AlGa3InP5 (R3m); HSE06 hybrid DFT; wavenumber of the lowest-lying optical phonon at the Brillouin zone centre (negative if imaginary) 51.36 cm-1